Computed values

compound  symmetry  system  method  frequency below which heat is carried (50%) [cm-1]  frequency below which heat is carried (90%) [cm-1]
monoclinic Ca₄Se₃S  P2/c, #13  T = 600 K  r²SCAN+rVV10  61  121